Calculated properties

When TiSi2C3 (space group P3m1) is calculated with PBEsol, the volume is 11 Å3/atom. We ran PBEsol on Ta3RhPt2 (space group P4/mmm) and found that its volume is 16 Å3/atom. We ran GFN1-xTB (tight binding) on W2Mo2SeS7 (space group P1) (remark: doubtful: it relaxed to a cell whose proportions differ from the given one's by over 8%) and found that its volume is 17 Å3/atom. When HfRu2In (space group Fm-3m) is calculated with r2SCAN, the volume is 17 Å3/atom. When 4H-SnS2 (space group P63mc) is calculated with rev-vdW-DF2, the volume is 23 Å3/atom. When MnCoRhSn (space group Pmmm) is calculated with r2SCAN (remark: doubtful: it relaxed to a cell whose proportions differ from the given one's by over 8%), the volume is 15 Å3/atom. When ZnCd2Se3 (space group I212121) is calculated with Stillinger-Weber (force field), the volume is 25 Å3/atom. We ran LDA on Lu2IrNi3 (space group R-3m) and found that its volume is 14 Å3/atom.